Calculated properties

The (010) surface of Ta2NbN3 (Ima2) (4.5 Å film) was studied in DFT-PBE, where its density of electronic states g(E) within roughly 0.2 eV on either side of the Fermi level equals 0.861 states/eV per atom.

A neutral missing Ti atom in MoTiN (P3m1, #156) (calculated in a cell of 27 atoms) was studied in DFT-r2SCAN, where its density of electronic states g(E) within roughly 0.4 eV on either side of the Fermi level equals 0.497 states/eV per atom.

cubic CdS (F4̄3m, #216) was studied in DFT-HSE06, where its calculated minimum direct energy gap equals 2.213 eV. Experiment gives it a band gap of 2.4 eV (zincblende, 300 K, direct).

Sc₄Al₃N₇ (C2/m, #12) was studied in DFT-PBE, where its density equals 4.143 g cm⁻³, its mean distance to the closest neighbouring atom equals 2.119 Å, its lattice constant a equals 10.14 Å, its lattice constant b equals 3.068 Å, its unit-cell parameter c equals 9.301 Å and its angle between the a and c axes of the conventional cell equals 96.16 °.